Mg2SiO4 (space group Fd-3m), +3% biaxial strain in the (110) plane, other dimensions held by r²SCAN -> ε$_{s}$ 9; vs measured: unstrained Mg2SiO4 (forsterite, Pnma): static permittivity = 6.2 (at 1 MHz)